With TM, we obtain for TiSc2N3 in P-3m1, trigonal (remark: doubtful: it includes the strain energy of another functional's geometry) a ΔE_f of -1.97 eV atom⁻¹.
With DFT-PBEsol, we obtain for Ta10FeCo in I4/mmm an electronic density of states near the Fermi level (within about 0.4 eV) of 0.945 states/eV per atom and a largest local magnetic moment (spin contribution) of 0.055 μB.
Calculations on MnCrHf2 in Fm-3m, cubic with SevenNet-l3i5 (machine-learned potential) (remark: without LO-TO splitting) yield a highest-frequency Γ mode without LO–TO splitting of 194 cm⁻¹.
Calculations on Bi2Sr3S6 in R-3m, rhombohedral with TASK yield a theoretical minimum direct band gap of 2.197 eV.